harmonic transition-state theory on RPBE//rev-vdW-DF2 predicts that the reaction CH3CCHCCH* → CH2CCHCCH* + H* on Mo(321) has a log10(k_f/s⁻¹) at 200 °C of 8.1, a log10(k_f/s⁻¹) at 300 °C of 8.9, a log10(k_f/s⁻¹) at 400 °C of 9.4 and a base-10 logarithm of the per-site reverse rate constant in s⁻¹ at 300 °C and unit coverages of 7.0.
harmonic transition-state theory on rev-vdW-DF2 gives the reaction Ru(cyclo[C(CH(CH2)(CH3))CHCHC(CH3)CHCH])(chd)* → Ru(chd)* + cyclo[C(CH(CH2)(CH3))CHCHC(CH3)CHCH]* on Ru(10-15) (chd: 1,3-cyclohexadiene) (remark: this method missed its lab check on barriers; the barrier may be too low, as DFT didn't follow the whole path) a log10(k_f/s⁻¹) at 200 °C of 11.8, a log10(k_f/s⁻¹) at 300 °C of 12.0, a log10(k_f/s⁻¹) at 400 °C of 12.2 and a base-10 logarithm of the per-site reverse rate constant in s⁻¹ at 300 °C and unit coverages of 2.3.